Calculated properties

formula & space group & system & method & remark & theoretical E$_{gap}$ [eV] & expt. \\
\hline
tetragonal Cr$_2$Zn & I4/mmm & - & DFT-PBEsol & not the ground state; doubtful & 0.0 & - \\
SrMg2N2 & P-3m1 & - & HSEsol & - & 2.9 & - \\
tetragonal InSn & P4/mmm & -1% uniaxial strain parallel to [100] & DFT-PBEsol & - & 0.0 & unstrained InSn (phase not stated): band gap 0 eV (a metal, no gap) \\
rhombohedral Ta$_2$SiC & R-3m & - & DFT-PBEsol & - & 0.0 & - \\
Mo3As & Pm-3n & on the lattice of Nb3As & r²SCAN+SOC & - & 0.0 & - \\
monoclinic ordered SnCdS$_{0.5}$TeSe$_{0.5}$ & Pm & - & rVV10 & - & 0.0 & - \\
monoclinic ordered Mo$_{0.5}$W$_{0.5}$Au$_5$ & C2/m & - & HISS & - & 0.0 & - \\
orthorhombic Fe$_2$Pd$_4$CuPt & Cmmm & - & DFT-HSE06 & - & 0.0 & - \\
rhombohedral KMg$_2$Cd$_2$Sb$_3$ & R-3m & - & PBEsol+D3(BJ) & - & 0.2 & - \\
tetragonal MgHfPd$_2$ & P4/mmm & - & DFT-HSE06 & - & 0.0 & - \\
tetragonal Y$_3$AgGa$_2$ & P4/mmm & - & DFT-HSE06 & - & 0.0 & - \\
tetragonal YAu$_2$Si$_2$ & I4/mmm & cell parameters taken from YFe$_2$Si$_2$ & DFT-HSE06 & - & 0.0 & - \\
orthorhombic VNiSi & Imma & cell parameters taken from NbNiSi & rev-vdW-DF2 & - & 0.0 & - \\
rhombohedral BaPdSn$_2$ & R-3m & - & DFT-PBEsol & - & 0.0 & - \\
rhombohedral SrMg$_2$TeO$_6$ & R-3 & at 10 gigapascals & GW (G0W0 from HSE06) & - & 6.9 & - \\
RbKZnSn & P21/m & +1.2% biaxial strain in the (001) plane & DFT (LDA) & doubtful: the k-points may have missed a band edge, or a crossing of bands & 0.3 & - \\
rhombohedral Si$_5$CGe$_4$ & R3m & ε = -3% along [0001], all other strain components zero & DFT-PBEsol & - & 0.0 & - \\
Y6In2GaP3 & C2/m & +1% biaxial strain in the (010) plane, other dimensions held & DFT-PBEsol & - & 0.0 & - \\
orthorhombic FrAuS & Cmcm & - & PBEsol+SOC & - & 1.3 & - \\
hexagonal CaLa$_3$ & P-6m2 & - & AM05 & - & 0.0 & - \\
trigonal ordered Ba$_{0.5}$Ca$_{0.5}$AuAg & P-3m1 & - & DFT-HSE06 & - & 0.0 & - \\
tetragonal ordered In$_{0.5}$Ga$_{0.25}$Al$_{0.25}$P & I-4 & - & DFT (LDA) & doubtful: the result may owe much to the strain of another method's geometry & 1.3 & In0.5Ga0.25Al0.25P (alloy, F-43m): band gap 2.25 eV (disordered alloy, at direct-indirect crossover composition) \\
Zn5NiV4O16 & C2/m & - & PBEsol+DMFT & - & 2.9 & - \\
tetragonal Na$_2$HgSnSe$_4$ & I-4 & - & DFT-HSE06 & - & 2.0 & - \\